Relaxed structures from a DFT study of Al on In's site at the In core of the 90° Shockley partial in InP (F-43m)

They can include metastable forms and reference structures, such as a clean host or a free molecule. Learned potentials proposed many of the starting structures, and made any amorphous part.

The defect in the dipole's cell (AlIn287P288, charge +3, net moment 1 μB), relaxed in r2SCAN:
576
Lattice="20.4103 -20.5032 0.021 22.9027 20.5032 -0.0398 0 0 16.707" pbc="T T T"
In 23.612 -16.651 0.022
P 23.507 -14.095 0.009
P 11.412 -10.679 0.023
In 8.953 -6.377 0.018
In 30.703 -6.423 0.016
P 30.783 -3.859 0.002
P 37.697 -3.925 -0.003
P 8.864 -3.807 0.023
In 3.963 -2.983 0.015
In 1.122 0.43 0.011
P 36.881 2.934 -0.008
P 7.966 3.002 0.002
In 17.332 3.911 0
P 17.424 6.445 -0.005
P 24.592 6.425 -0.015
P 31.876 6.356 0.036
In 12.662 7.248 -0.003
In 34.302 7.238 -0.007
In 19.825 7.288 -0.013
In 27.016 7.268 -0.006
P 12.655 9.784 -0.006
P 19.834 9.834 -0.003
P 27.05 9.83 -0.009
In 15.042 10.641 0.028
In 22.233 10.697 -0.014
In 29.47 10.681 0.007
P 29.443 13.249 -0.012
P 22.182 13.253 -0.018
In 17.395 14.033 -0.008
In 24.586 14.104 -0.021
P 24.459 16.661 -0.036
In 19.644 17.497 -0.032
P 3.557 -0.441 0.083
In 8.234 0.442 0.086
In 14.633 0.672 0.134
P 14.884 3.199 0.092
In 31.861 3.777 0.107
P 15.007 13.183 0.083
In 33.187 -3.082 0.284
P 33.936 -0.612 0.899
In 11.952 0.685 1.638
P 36.009 -0.627 1.741
P 12.742 -3.745 1.949
In 12.663 -6.337 2.038
In 15.251 -2.971 2.039
P 30.042 -0.494 1.996
P 22.95 -0.432 2.026
In 18.252 0.444 2.046
In 40.864 0.448 2.045
In 25.393 0.452 1.972
P 11.568 3.174 2.028
In 6.748 3.91 2.05
In 9.046 7.314 2.03
P 17.631 -17.508 2.093
In 20.038 -16.647 2.101
P 19.911 -14.093 2.095
P 27.078 -14.052 2.074
In 15.026 -13.278 2.1
In 22.314 -13.238 2.096
P 15.033 -10.696 2.096
P 22.282 -10.681 2.086
P 29.443 -10.657 2.074
In 31.855 -9.883 2.082
In 10.208 -9.783 2.116
In 17.46 -9.839 2.09
In 24.678 -9.814 2.087
P 31.845 -7.352 2.087
P 17.517 -7.267 2.085
P 24.717 -7.26 2.078
P 10.224 -7.191 2.104
In 19.946 -6.419 2.079
In 27.115 -6.409 2.079
P 20.099 -3.854 2.073
P 27.221 -3.853 2.065
P 5.227 -3.819 2.112
In 36.517 -3.138 2.099
In 22.527 -2.973 2.063
In 29.621 -3.035 2.085
In 7.643 -2.928 2.146
P 15.844 -0.454 2.065
In 4.798 0.435 2.148
P 4.4 2.978 2.081
P 18.489 2.989 2.063
P 25.696 2.998 2.052
In 35.543 3.713 2.078
In 28.157 3.826 2.065
In 20.896 3.866 2.063
Al 13.787 3.982 2.055
P 13.84 6.346 2.078
P 35.504 6.311 2.069
P 20.997 6.416 2.074
P 28.234 6.393 2.076
In 30.671 7.232 2.129
In 16.22 7.255 2.083
In 23.403 7.288 2.075
P 16.232 9.795 2.107
P 23.433 9.844 2.076
P 30.699 9.815 2.095
In 18.627 10.66 2.086
In 25.845 10.699 2.078
P 18.583 13.211 2.089
P 25.812 13.261 2.071
In 20.97 14.087 2.073
In 28.226 14.121 2.078
P 20.842 16.643 2.057
In 23.229 17.511 2.053
P 22.867 20.06 2.061
In 34.226 -6.53 2.217
P 33.028 2.884 2.246
P 7.269 -0.382 2.277
P 34.167 -3.995 2.406
In 32.348 0.416 2.644
P 12.359 -0.436 3.911
In 28.824 0.431 4.031
In 37.091 0.427 3.991
P 14.867 3.066 3.987
In 11.615 -2.923 4.094
P 19.368 -0.455 4.144
P 26.433 -0.433 4.119
P 39.576 -0.436 4.06
In 21.807 0.444 4.133
In 14.717 0.504 4.118
P 22.066 2.993 4.149
P 36.851 2.969 4.148
P 7.905 3.102 4.143
In 39.292 3.835 4.133
In 17.293 3.871 4.121
In 24.495 3.864 4.144
In 10.268 3.995 4.108
P 10.25 6.519 4.117
In 12.658 7.288 4.134
P 24.447 16.653 4.145
In 19.643 17.528 4.133
P 21.239 -17.52 4.188
In 23.631 -16.656 4.193
P 16.275 -14.108 4.182
P 23.506 -14.104 4.184
In 18.693 -13.25 4.182
In 25.892 -13.238 4.178
P 11.415 -10.688 4.196
P 18.674 -10.688 4.176
P 25.85 -10.69 4.173
In 28.241 -9.853 4.166
In 13.829 -9.788 4.175
In 21.086 -9.833 4.174
P 21.137 -7.272 4.167
P 28.245 -7.317 4.168
P 13.858 -7.196 4.156
In 30.66 -6.586 4.181
In 16.309 -6.393 4.165
In 23.542 -6.402 4.165
In 9.023 -6.264 4.195
P 30.639 -4.065 4.159
P 37.708 -3.9 4.2
P 16.431 -3.818 4.157
P 23.682 -3.844 4.154
P 9.06 -3.648 4.202
In 3.946 -2.99 4.191
In 18.905 -2.994 4.154
In 26.089 -2.979 4.152
P 3.586 -0.441 4.209
In 1.163 0.435 4.168
P 29.347 2.95 4.177
P 31.872 6.349 4.242
P 17.409 6.413 4.166
P 24.605 6.423 4.157
In 34.305 7.225 4.164
In 19.81 7.27 4.159
In 27.029 7.281 4.161
P 12.647 9.821 4.155
P 19.827 9.818 4.169
P 27.073 9.849 4.162
In 15.051 10.627 4.2
In 22.225 10.688 4.164
In 29.496 10.723 4.174
P 22.178 13.242 4.16
P 29.504 13.308 4.16
In 17.396 14.05 4.182
In 24.58 14.098 4.157
In 31.846 3.769 4.33
P 15.028 13.16 4.257
In 8.341 0.585 4.42
In 32.925 -3.119 4.485
P 32.248 -0.631 5.123
In 10.855 0.662 5.641
P 30.167 -0.629 5.941
P 36.127 -0.501 6.136
In 13.782 3.932 6.115
P 17.524 -7.255 6.248
P 20.1 -3.85 6.24
In 29.582 -3.123 6.233
In 22.528 -2.975 6.244
P 15.762 -0.44 6.228
P 22.924 -0.432 6.242
In 18.234 0.444 6.223
In 40.83 0.434 6.151
In 25.343 0.465 6.234
P 18.443 2.993 6.221
P 25.671 3.008 6.244
P 11.421 3.089 6.178
In 20.873 3.858 6.229
In 28.119 3.856 6.238
P 20.989 6.41 6.247
P 13.836 6.458 6.228
In 9.053 7.309 6.22
In 23.401 7.276 6.244
In 25.842 10.684 6.25
P 25.804 13.245 6.243
In 20.976 14.101 6.246
In 28.217 14.099 6.243
P 20.841 16.658 6.225
In 23.229 17.525 6.23
P 22.869 20.075 6.204
P 17.608 -17.518 6.264
In 20.024 -16.661 6.272
P 19.902 -14.103 6.273
P 27.085 -14.059 6.277
In 15.069 -13.233 6.271
In 22.306 -13.248 6.272
P 15.05 -10.663 6.259
P 22.275 -10.69 6.266
P 29.448 -10.659 6.256
In 31.858 -9.877 6.273
In 10.211 -9.785 6.283
In 17.475 -9.822 6.262
In 24.671 -9.824 6.259
P 24.704 -7.271 6.256
P 31.848 -7.339 6.289
P 10.226 -7.19 6.28
In 19.951 -6.412 6.253
In 27.105 -6.44 6.258
In 12.661 -6.327 6.264
P 27.186 -3.888 6.252
P 5.21 -3.847 6.269
P 12.726 -3.724 6.275
In 15.233 -2.993 6.266
In 36.509 -3.047 6.272
In 7.618 -2.949 6.271
In 4.669 0.436 6.337
P 4.405 2.987 6.265
In 35.638 3.839 6.278
In 6.767 3.901 6.255
P 28.223 6.415 6.258
P 35.554 6.4 6.254
In 16.236 7.279 6.25
In 30.657 7.26 6.305
P 16.243 9.815 6.289
P 23.429 9.832 6.25
P 30.694 9.836 6.27
In 18.639 10.664 6.258
P 18.596 13.209 6.261
In 34.237 -6.522 6.36
P 7.062 -0.444 6.383
P 33.215 2.939 6.429
P 34.191 -3.981 6.479
In 33.845 0.464 6.817
P 10.847 -0.365 8.12
P 26.626 -0.427 8.248
In 29.123 0.437 8.183
In 37.368 0.403 8.169
In 25.888 -13.194 8.349
P 25.873 -10.648 8.347
In 28.271 -9.801 8.341
P 21.135 -7.262 8.347
P 28.302 -7.252 8.346
P 13.887 -7.238 8.329
In 16.327 -6.414 8.342
In 23.545 -6.398 8.346
P 37.697 -3.923 8.35
P 16.472 -3.842 8.332
P 23.689 -3.835 8.336
In 18.928 -2.997 8.333
In 26.099 -2.955 8.334
In 11.297 -2.919 8.297
P 19.335 -0.452 8.325
P 39.758 -0.45 8.285
In 21.758 0.448 8.32
In 15.071 0.698 8.321
P 36.882 2.935 8.346
P 7.94 2.989 8.335
P 22.043 2.995 8.323
P 29.379 2.977 8.306
P 14.899 3.166 8.297
In 39.297 3.849 8.328
In 17.358 3.916 8.325
In 24.474 3.873 8.328
In 10.259 3.956 8.257
P 17.416 6.446 8.344
P 24.589 6.425 8.339
P 10.25 6.481 8.306
In 34.302 7.239 8.346
In 12.65 7.277 8.32
In 19.824 7.286 8.338
In 27.015 7.269 8.348
P 12.651 9.807 8.335
P 19.833 9.832 8.349
P 27.051 9.832 8.344
In 22.233 10.696 8.339
P 22.183 13.252 8.335
P 29.448 13.255 8.34
In 17.396 14.036 8.345
In 24.588 14.105 8.332
P 24.463 16.662 8.317
In 19.644 17.498 8.322
P 21.233 -17.518 8.361
In 23.624 -16.651 8.367
P 16.28 -14.095 8.364
P 23.512 -14.095 8.36
In 18.698 -13.24 8.363
P 11.412 -10.677 8.377
P 18.672 -10.676 8.357
In 13.837 -9.818 8.353
In 21.087 -9.826 8.354
In 8.959 -6.369 8.37
In 30.705 -6.427 8.365
P 30.784 -3.863 8.354
P 8.878 -3.796 8.374
In 3.968 -2.981 8.366
P 3.561 -0.44 8.439
In 1.125 0.432 8.365
In 8.302 0.434 8.41
P 31.876 6.356 8.39
In 15.044 10.646 8.378
In 29.471 10.685 8.36
P 15.008 13.187 8.436
In 31.86 3.777 8.462
In 33.187 -3.083 8.637
P 33.936 -0.613 9.252
P 36.009 -0.626 10.094
P 12.724 -3.761 10.313
In 25.379 0.452 10.333
In 11.511 0.66 10.303
P 17.636 -17.506 10.445
P 19.915 -14.093 10.448
P 27.08 -14.052 10.425
In 22.318 -13.239 10.448
P 15.033 -10.692 10.447
P 22.286 -10.683 10.439
P 29.445 -10.656 10.427
In 31.856 -9.88 10.435
In 17.458 -9.831 10.446
In 24.683 -9.818 10.439
P 17.512 -7.255 10.446
P 24.72 -7.263 10.431
P 31.846 -7.349 10.44
In 12.657 -6.353 10.393
In 19.943 -6.413 10.435
In 27.119 -6.414 10.431
P 27.224 -3.858 10.419
P 20.091 -3.846 10.433
In 15.226 -2.998 10.391
In 22.522 -2.971 10.42
In 29.624 -3.04 10.439
P 30.045 -0.499 10.35
P 15.749 -0.447 10.428
P 22.93 -0.428 10.395
In 18.218 0.442 10.417
In 40.864 0.45 10.398
P 4.403 2.979 10.432
P 18.462 2.989 10.415
P 25.684 2.997 10.406
P 11.368 3.151 10.412
In 35.544 3.714 10.432
In 28.149 3.824 10.419
In 6.751 3.912 10.401
In 20.882 3.863 10.416
P 35.504 6.312 10.422
P 20.99 6.414 10.428
P 28.231 6.391 10.43
P 13.827 6.473 10.427
In 9.045 7.316 10.386
In 16.237 7.278 10.441
In 23.398 7.286 10.428
P 23.431 9.843 10.43
P 30.695 9.813 10.449
In 18.636 10.671 10.44
In 25.845 10.7 10.431
P 18.587 13.219 10.442
P 25.814 13.262 10.424
In 20.974 14.091 10.426
In 28.229 14.125 10.43
P 20.845 16.646 10.41
In 23.232 17.514 10.405
P 22.866 20.062 10.411
In 20.046 -16.647 10.453
In 15.027 -13.276 10.452
In 10.205 -9.788 10.47
P 10.218 -7.195 10.459
P 5.233 -3.813 10.464
In 36.517 -3.137 10.453
In 7.648 -2.921 10.494
In 4.82 0.439 10.491
In 13.775 3.952 10.462
In 30.668 7.23 10.483
P 16.241 9.815 10.461
In 34.227 -6.528 10.571
P 7.305 -0.367 10.61
P 33.029 2.883 10.6
P 34.167 -3.994 10.76
In 32.35 0.415 10.997
In 37.092 0.427 12.345
P 12.347 -0.494 12.37
P 39.576 -0.435 12.413
In 28.824 0.429 12.382
P 21.244 -17.518 12.541
In 23.638 -16.656 12.549
P 16.276 -14.107 12.534
P 23.509 -14.105 12.537
In 18.695 -13.249 12.533
In 25.895 -13.241 12.534
P 11.415 -10.689 12.549
P 18.674 -10.686 12.528
P 25.854 -10.693 12.527
In 28.244 -9.854 12.521
In 13.83 -9.791 12.529
In 21.088 -9.834 12.526
P 21.138 -7.273 12.518
P 28.247 -7.317 12.522
P 13.858 -7.199 12.513
In 30.663 -6.59 12.539
In 16.302 -6.374 12.526
In 23.544 -6.404 12.516
P 30.641 -4.068 12.514
P 16.412 -3.789 12.525
P 23.682 -3.847 12.506
In 3.947 -2.986 12.543
In 11.589 -2.988 12.474
In 18.891 -2.984 12.512
In 26.089 -2.982 12.504
P 3.591 -0.437 12.547
P 19.297 -0.437 12.534
P 26.434 -0.436 12.469
In 1.167 0.436 12.515
In 21.758 0.444 12.494
P 29.345 2.947 12.528
P 14.923 3.019 12.521
P 22.044 2.992 12.507
P 36.853 2.97 12.501
P 7.862 3.111 12.522
In 39.294 3.835 12.485
In 17.328 3.871 12.514
In 24.48 3.86 12.497
In 10.207 4.028 12.543
P 17.405 6.413 12.525
P 24.599 6.42 12.51
P 10.242 6.542 12.486
In 34.305 7.224 12.517
In 12.647 7.319 12.518
In 19.808 7.27 12.517
In 27.024 7.277 12.514
P 12.643 9.846 12.52
P 19.828 9.818 12.523
P 27.069 9.846 12.515
In 22.226 10.688 12.519
In 29.492 10.718 12.528
P 22.179 13.243 12.514
P 29.497 13.302 12.515
In 17.398 14.053 12.536
In 24.581 14.099 12.51
P 24.449 16.655 12.497
In 19.644 17.53 12.486
In 9.014 -6.277 12.553
P 37.709 -3.897 12.554
P 9.039 -3.66 12.562
In 14.7 0.486 12.558
P 31.872 6.347 12.594
In 15.053 10.632 12.558
P 15.029 13.165 12.612
In 31.845 3.768 12.682
In 32.926 -3.12 12.838
In 8.353 0.604 12.771
P 32.249 -0.632 13.476
In 10.834 0.634 14.078
P 30.169 -0.63 14.293
P 36.128 -0.5 14.489
In 40.833 0.434 14.503
P 11.422 3.075 14.548
P 17.608 -17.518 14.617
In 20.024 -16.662 14.624
P 19.902 -14.104 14.624
P 27.081 -14.054 14.639
In 15.07 -13.234 14.624
In 22.307 -13.25 14.624
P 15.051 -10.664 14.613
P 22.276 -10.692 14.617
P 29.446 -10.649 14.618
In 31.859 -9.876 14.648
In 10.21 -9.789 14.637
In 17.475 -9.82 14.612
In 24.672 -9.826 14.611
P 17.524 -7.252 14.598
P 24.705 -7.273 14.608
P 10.225 -7.196 14.636
In 19.951 -6.411 14.603
In 27.105 -6.44 14.611
In 12.663 -6.34 14.626
P 27.187 -3.889 14.604
P 5.204 -3.846 14.624
P 20.097 -3.85 14.589
P 12.732 -3.742 14.643
In 29.583 -3.124 14.586
In 22.525 -2.977 14.593
In 36.51 -3.047 14.626
In 7.608 -2.94 14.636
In 15.227 -2.941 14.646
P 22.918 -0.434 14.581
In 18.133 0.446 14.635
In 25.338 0.463 14.579
P 4.395 2.987 14.632
P 18.445 2.987 14.616
P 25.669 3.006 14.592
In 35.638 3.838 14.631
In 6.755 3.907 14.646
In 13.79 3.929 14.61
In 20.871 3.855 14.602
In 28.117 3.854 14.588
P 20.988 6.408 14.604
P 28.221 6.413 14.61
P 35.554 6.399 14.607
P 13.833 6.458 14.591
In 9.048 7.322 14.593
In 16.235 7.276 14.616
In 23.399 7.274 14.599
P 16.243 9.814 14.644
P 23.428 9.831 14.605
P 30.693 9.833 14.623
In 18.639 10.664 14.613
In 25.841 10.683 14.604
P 18.597 13.21 14.615
P 25.802 13.244 14.597
In 20.977 14.102 14.599
In 28.214 14.099 14.599
P 20.841 16.659 14.578
In 23.229 17.526 14.583
P 22.872 20.076 14.552
P 31.849 -7.338 14.651
In 34.238 -6.521 14.716
P 7.05 -0.433 14.722
P 15.653 -0.381 14.733
In 4.659 0.435 14.681
In 30.655 7.257 14.658
P 34.192 -3.98 14.834
P 33.215 2.939 14.781
In 33.846 0.464 15.171
P 10.687 -0.413 16.459
In 29.124 0.438 16.532
In 37.369 0.402 16.522
In 11.284 -2.935 16.644
P 39.76 -0.451 16.638
P 26.629 -0.427 16.592
P 21.224 -17.521 16.718
P 16.279 -14.096 16.717
In 18.698 -13.242 16.714
In 25.883 -13.19 16.709
P 18.672 -10.678 16.705
P 25.869 -10.644 16.703
In 13.838 -9.821 16.709
In 21.087 -9.827 16.704
In 28.266 -9.795 16.701
P 21.136 -7.265 16.695
P 13.891 -7.244 16.688
P 28.3 -7.247 16.703
In 16.329 -6.413 16.694
In 23.545 -6.399 16.696
P 16.475 -3.847 16.684
P 23.69 -3.836 16.684
In 18.927 -3 16.686
In 26.098 -2.954 16.684
P 19.351 -0.461 16.665
In 21.764 0.446 16.663
P 22.059 2.992 16.681
P 29.38 2.978 16.656
In 39.296 3.848 16.68
In 10.306 3.946 16.656
In 24.484 3.873 16.682
P 10.252 6.476 16.663
